[DFT (r2SCAN)] ScIn2S4 (Imma), neutral In vacancy (4-fold site), 28-atom cell, from the pure elements: formation energy = -0.73 eV
[DFT (PBEsol)] Pd8AuSn2 (Immm), neutral Pd-on-Sn antisite, 33-atom cell, from the pure elements: formation energy = 2.68 eV